DFT results

We ran PBE+D4 on an isolated sheet of As4S3Se3 [Cm, #8] (2 layers) and found that its average electron effective mass is 0.15 mₑ.
We ran revPBE on the point defect V_In^0 in AlGaIn2O6 [P-6m2, #187] (30-atom cell, from the pure elements) (remark: doubtful: it includes the strain energy of another functional's geometry) and found that its energy of formation is 8.23 eV.
When the (001) surface of MnP-type NiSi [Pnma] (8.3 Å film) is calculated with AM05, the WF is 4.27 eV. Experimentally, NiSi (Pnma) has a work function of 4.84 eV.
We ran r2SCAN+SOC on the (11-20) surface of TaMoCN [P3m1] (5.9 Å film) (remark: doubtful: it includes the strain energy of another functional's geometry) and found that its surface energy per unit area is 2.55 J/m².
When the (010) surface of Sb4Te5Se [Cm] (8.5 Å film) is calculated with LDA, the ionisation energy is 4.98 eV.
When an isolated sheet of SbSe4V [P2/m, #10] (2 layers) is calculated with PBE+D3(BJ) (remark: doubtful: the cells may differ in a second way, such as a distortion that only some of them made, so their differences needn't come from the stated change), the near-Fermi-level density of states (DOS, window half-width ≈ 0.2 eV) is 0.470 states/eV per atom, the spin polarisation in the vicinity of the Fermi level is 36.62 % and the highest spin moment of any atom is 0.521 μB.
When the (11-20) surface of In2GaSb3 [P3m1] (9.0 Å film) is calculated with PBE+D3(BJ), the ionisation energy is 4.54 eV.
We ran LDA on the point defect C_i^0 in face-centered cubic iridium (27-atom cell, from the pure elements) (remark: doubtful: it includes the strain energy of another functional's geometry) and found that its energy of formation is 1.95 eV.
When the (100) surface of ScNbB2 [Pmn21] (9.5 Å film) is calculated with LDA, the WF is 3.80 eV.
When a sheet of WMoSe4 [Pmma] (1 layer) is calculated with optB88-vdW (remark: doubtful: it includes the strain energy of another functional's geometry), the ΔEf is -0.51 eV per atom.
We ran rev-vdW-DF2 on the point defect V_Cr^0 in CrOBr (chromium oxybromide) [Pmmn, #59] (24-atom cell) and found that its average displacement of first-nearest-neighbor atoms away from the defect site is 0.207 Å and its largest displacement magnitude among host-lattice atoms is 0.273 Å.
We ran PBEsol on a film, in (110) orientation, of AuNi2Sn (about 9 Å thick) and found that its length of lattice vector a is 4.315 Å, its lattice parameter b is 6.102 Å, its mean nearest-neighbour (NN) spacing is 2.592 Å and its distance between the outermost atomic planes is 6.981 Å.